## bare TiN (100) substrate, surface Ti atom (bonded to 5 N, and to N of the adsorbate; 0.1 Å below the adsorbate-free surface's top heavy atom) beside reacted N2O (split into N2 (on Ti) and O (on Ti)), areal coverage of 0.86 per square nanometer
PBEsol ΔSCF on r2SCAN+rVV10 geometries results
remark: its lab check passed, but had no case like this; other products may be lower
ΔBE(Ti 2p3/2) vs. the substrate peak: -0.01 eV

## bare C54-TiSi2(001), surface Ti atom (bonded to 8 Si, and to Cl and Ta of the adsorbate; level with the adsorbate-free surface's top heavy atom; one of 2 alike) beside intact adsorbed TaCl5, coverage 0.64 per nm²
PBEsol ΔSCF on r2SCAN+rVV10 geometries results
remark: its lab check passed, but had no case like this; the thin slab distorts; the surface is metastable, as it has a lower form; at best metastable, as a reacted form is lower
ΔBE(Ti 2p3/2) vs. the substrate peak: 0.56 eV